| Compound | System | Method | Remark | Solution energy E_sol (gas-phase reference, negative = bound) [eV] |
|---|---|---|---|---|
| porous low-k organosilicate glass (SiCOH) with two methyl groups per three Si atoms (simulated as Si27C18O45H54) | one Cl2 molecule, lowest-energy site in one cell, centered 3.2 Å from the nearest atom of the pristine glass, shortest contact Cl–H 2.79 Å | PBE0-D3(BJ) on r2SCAN+rVV10 geometries | not checked against measurements; the glass is a bond-switching model; for the intact gas, which may also react with the glass | -0.47 |